HSE06 ΔSCF run on SiO2 on Si(001) (model 3), Si atom (bonded to 1 F at 1.59 Å, 1 O at 1.62 Å and 2 Si at 2.33 to 2.36 Å; bonded to the added F; 0.8 Å into the Si from the interface) at a Si dangling bond (backed by two Si and one O) with added F (charge 0; 0.2 Å into the Si from the interface) in a stack (remark: atoms' shifts narrowly missed their lab check; one small model of the interface; the frozen core made Si's shifts 12% too large in test molecules) finished: ΔEB(Si 2p) referenced to the mean EB inside the Si without the defect = 1.98 eV
PBEsol ΔSCF on r2SCAN geometries run on diamond cubic Si, fluorine at an interstitial site neighboring substitutional carbon, charge +1, atom: Si with 1 F at 1.74 Å, 1 C at 1.93 Å and 2 Si at 2.38 Å, 1.7 Å from the defect (remark: such values missed their lab check; one k-point can split like atoms by about 0.3 eV; the frozen core may make Si's shifts 10 to 20% too large) finished: ΔEB(Si 2p) relative to the perfect crystal = 1.98 eV
r2SCAN ΔSCF run on α-quartz SiO2 [P3221], Sb on Si's site, charge +1, atom: Si with 4 O at 1.60 to 1.67 Å, 3.2 Å from the defect (remark: such values missed their lab check; the frozen core may make Si's shifts 10 to 20% too large) finished: ΔEB(Si 2p) relative to the perfect crystal = 1.01 eV, Si 2p initial-state CLS vs. defect-free bulk = 1.11 eV, final-state contribution to the Si 2p core-level shift relative to the perfect crystal = -0.10 eV
HSE06 ΔSCF on r2SCAN geometries run on 4H-SiC, carbon divacancy, 4H polytype, charge -2, on the C site with 4 Si at 1.89 Å, atom: Si with 2 C at 2.15 to 2.25 Å and 3 Si at 2.33 to 2.42 Å, 1.0 Å from the defect (remark: such values missed their lab check; the frozen core may make Si's shifts 10 to 20% too large) finished: Si 2p core-level shift relative to the same site in the perfect crystal = -1.87 eV, Si 2p BE shift referenced to the mean over Si sites in the pristine host = -1.85 eV